First-principles data

1. HfZr2FeCu2Al3(010) slab [Amm2], terminated by Zr over Cu: r2SCAN moment within spheres of topmost atoms (Fe) 1.08 μB
2. TlRe3Se4Cl2 [P-1], V_Se, 2i site at (0.46, 0.86, 0.9): r2SCAN+rVV10 with HSE06 band edges emission width at 300 K (electron capture at charge +1) 0.24 eV
3. Ca4NiO6(10-11) slab [R-3c], terminated by half a layer of Ni over O: r2SCAN+U surface energy 1.70 J/m²
4. Cu2InAlS4 [I-42m], N_S: r2SCAN with HSE06 band edges (remark: further charges may be stable) zero phonon line (electron capture at charge 0) 1.09 eV, relaxation energy (electron capture at charge 0) 0.17 eV, mean phonon energy (electron capture at charge 0) 39 meV, lower bound on the Huang Rhys factor (electron capture at charge 0) 4.3, classical barrier to nonradiative capture (electron capture at charge 0) 1.27 eV, emission peak if radiative (electron capture at charge 0) 0.92 eV
5. Mo3Co2N(110) slab [P4132], terminated by 2 Mo over Co2N: r2SCAN work function 4.15 eV
6. ScWN3 [R3c], V_W: r2SCAN with HSE06 band edges (remark: further charges may be stable) transition level above valence band (+2/-6) 1.82 eV, transition level below conduction band (+2/-6) 0.62 eV
7. NaS2 [I-42d], (001) surface, ending in 2 S over Na, 2 S and 2 Na, from the bulk band edges: HSE06 ionization potential 6.11 eV
8. LiBeP [P4/nmm], Al_Be: r2SCAN with HSE06 band edges transition level above valence band (+1/0) 1.75 eV, transition level below conduction band (+1/0) 0.02 eV
9. C20H28N8Na2NiO6(012) slab [P-1], terminated by H (out of 3 H) over NH (out of CNH), C (out of C2NH2), CH, CNH2 (out of C2NH2), OH, C (out of CNH), C2O, 2 H (out of 3 H) and Na, from the bulk band edges: HSE06 electron affinity 2.37 eV
10. FeIn(AsO4)2(100) slab [I-4m2], terminated by 2 O over FeInAs2O4, from the bulk band edges: r2SCAN+U electron affinity 5.74 eV
11. Cr2ZrTaO8 [Cmmm]: r2SCAN energy of formation -2.83 eV per atom
12. low quartz (silica), B_Si-Na_i complex: HSE06 net spin moment (charge +1) 1 μB, net spin moment (charge 0) 0 μB